Simulation summary

formula & symmetry & system & method & remark & result \\
\hline
alpha-quartz silicon dioxide & - & Al–Sn defect pair ($\mathrm{Al_{Si}}$–$\mathrm{Sn_{Si}}$), total spin moment of 0 μB in the -1 charge state and 1 μB in the -2 charge state & DD-r²SCAN & the same atoms are lower as another defect; the pair isn't bound at some charges; such values missed their lab check & vertical absorption energy for exciting an electron from the defect at charge -2 to the conduction band 3.63 eV; vertical emission energy for recombination of a valence band hole with the defect in charge state -2 6.95 eV \\
β-Ga2O3 & C2/m & Ca on Ga's site next to a vacancy of Ga, on the Ga site with 4 O neighbours at a mean 1.84 Å and the Ga site with 4 O neighbours at a mean 1.84 Å, net spin 4 μB at charge +2 and 3 μB at charge +1, in a metastable form at charge +1 & r2SCAN & it has rearranged away from the named sites; one charge is never the lowest (negative U); the same atoms are lower as another defect; the spin is unsure; one charge would lose its carrier to a band; the host also self-traps holes; such energies were too low in their lab check & vertical photoionization energy for hole emission from charge state +2 0.77 eV \\
rutile titania & - & Ti-site vacancy, total spin moment of 1 μB in the -3 charge state and 0 μB in the -4 charge state & DD-r²SCAN & one charge is never the lowest (negative U); depends on the cell's size; the host also self-traps holes; such values missed their lab check & vertical photoionization energy for hole emission from charge state -3 1.95 eV \\
4H-carborundum & - & As–vacancy defect pair ($\mathrm{As_{Si}}$–$\mathrm{V_{Si}}$), hexagonal and quasi-cubic Si sites, net spin 1 μB at charge -2 and 0 μB at charge -3, metastable configuration at charge -2 & HSE06 & such energies were too low in their lab check & vertical absorption energy for exciting an electron from the defect at charge -3 to the conduction band 0.79 eV; vertical emission energy for recombination of a valence band hole with the defect in charge state -3 2.35 eV; vertical photoionization energy for hole emission from charge state -2 3.12 eV \\